First-principles data

compound; symmetry; theory; (001) surface energy (lowest-energy termination) [J/m^2]; electron work function ϕ of the (001) facet in its energetically favoured termination [eV]
zinc-blende GaN; F-43m; r²SCAN+rVV10; 2.863; 4.45